Calculated properties

[GGA-PBEsol] NiRu3Si4 (#146), in the Fe3NiSi4 lattice: density of states within about 0.2 eV of the Fermi level = 0.589 states/eV per atom
[LAK] ScTlCs2Cl6 (#123): density of states within about 0.2 eV of the Fermi level = 0.173 states/eV per atom
[GGA-PBEsol] Sn7Ge5C2 (Cm): energy of formation = 0.4 eV/atom
[r²SCAN] galena (lead sulfide) (#225), biaxially strained by +1% in the (110) plane: energy relative to the unstrained cell = 1.669 meV/atom, mean in-plane stress, positive in tension = 1.037 GPa
[MACE-MPA-0 (machine-learned potential)] NiAu2Cr (#119), ε_[110] = -1.2%, uniaxial: volume = 15 Å³/atom
[HSE] Ta2Li2SeTe3 (#156), pressure: 1 GPa: change in volume = -1.557 %
[r²SCAN] Au2Nb (#227): energy of formation = 0.3 eV/atom
[r²SCAN] BiMg2SbO6 (#148): computed band gap = 3.3 eV
[GGA-PBEsol] Cd5S4Se (#87), ε_[001] = -1%, uniaxial: energy relative to the unstrained cell = 0.809 meV/atom, uniaxial stress, positive in tension = -1.209 GPa
[MACE-MPA-0 (machine-learned potential)] Ba2Pd2TeSeO12 (C2) (remark: without LO-TO splitting): top optical phonon = 617 cm-1
[sX-LDA] PdBaAs (#187): mean Fermi velocity = 5.903 10⁵ m/s
[r²SCAN] CdZnAg2Pd4 (#123): elastic constant C33 = 146.5 GPa, elastic constant C44 = 74.26 GPa, Poisson's ratio (Hill average) = 0.385, longitudinal speed of sound in a polycrystal = 4.121 km/s, transverse speed of sound in a polycrystal = 1.780 km/s, elastic Debye temperature = 238.7 K
[r2SCAN-L] TaV2C2 (Immm): density of states within about 0.2 eV of the Fermi level = 0.501 states/eV per atom
[PET-OMat-S (machine-learned potential)] BiLa2Te (#67), biaxially strained by +0.75% in the (001) plane: energy relative to the unstrained cell = 1.033 meV/atom, mean in-plane stress, positive in tension = 0.607 GPa
[r2SCAN+SOC] Pt5Si3 (Pbam): energy of formation = -0.5 eV/atom
[r²SCAN] Co3Ru3WTi (#115): energy of formation = -0.1 eV/atom
[MN15] C4H8CuN2O4 (#14), pressure: 2 GPa: computed band gap = 5.5 eV
[mTASK] Mn2RuC6N6 (P-31m): largest spin moment on one atom = 4.608 μB
[DFT-LDA] kesterite copper zinc germanium sulfide (#82), ε_[110] = -1%, uniaxial: energy relative to the unstrained cell = 0.640 meV/atom, uniaxial stress, positive in tension = -1.076 GPa
[GGA-PBEsol] Fe5CrSi2 (#139), in the CrFe5Al2 lattice (remark: doubtful): transverse speed of sound in a polycrystal = 3.676 km/s, elastic Debye temperature = 549.0 K
[HSE] Hf5Te4 (#87): energy of formation = -0.7 eV/atom
[r²SCAN] SnCd2SiAs4 (#39): energy relative to the I-4 order = 23.24 meV/atom
[PBEsol+SOC] Pd2C (#140) (remark: doubtful: it includes the strain energy of another functional's geometry): energy of formation = 0.8 eV/atom
[SCAN+rVV10] W2CrMn (Fm-3m), on the lattice of Nb2CrMn: net moment = 0.4 μB/atom
[HSE12] Li3SeH (#221): computed smallest direct gap = 5.431 eV
[GGA-PBEsol] Ni5CuSb2 (R3m), R3m order with 75% unlike pairs: energy of formation = -0.1 eV/atom
[HSE] InGa3Al4N8 (P3m1), at 12 GPa: computed smallest direct gap = 2.765 eV, hole mass (harmonic mean over directions) = 0.834 m_e
[PBE0] Tl3RbCs2I6 (#12), biaxially strained by -1.2% in the (001) plane: computed band gap = 4.6 eV
[SG4] In6S2Te7 (#12): density of states within about 0.4 eV of the Fermi level = 0.383 states/eV per atom
[HSE] CdPbF4 (#123), pressure: 15 GPa: computed band gap = 4.6 eV
[MACE-MPA-0 (machine-learned potential)] Pt3Mn2Fe (#156) (remark: not the ground state): energy of formation = -0.1 eV/atom
[HSE06+D3] SnSr2I6 (#166), pressure: 1 GPa: computed band gap = 2.4 eV